Within DFT (r2SCAN), Na replacing Zn at a full screw dislocation in ZnTe [F-43m, cubic] (Burgers vector 1/2⟨110⟩, line along ⟨110⟩, lowest-energy core found, one defect per 17.3 Å of dislocation line) is found to have a nearest-neighbor distance of Na in bulk, q = -1 of 2.87 Å and a q_Löwdin(Na), bulk, defect charge -1 of 0.58 e.

Interstitial Na at the Si core of the Frank partial of vacancy type in SiC [P63mc] (4H polytype, Burgers vector 1/4[0001], line along ⟨11-20⟩, fault plane (0001), lowest core structure found, one defect per 12.3 Å of line) was studied in DFT (r2SCAN), where its nearest-neighbor distance of Na in bulk, q = +1 equals 2.09 Å and its q_Löwdin(Na), bulk, defect charge +1 equals 0.82 e.

amorphous HfO2 with one added Na atom (for q = +1, averaged over cells with only the lowest-energy site of each counted) was studied in DFT (r2SCAN) (remark: this method missed its lab check; a learned potential made the glass), where its separation of the sodium atom from its closest neighbor equals 2.22 Å.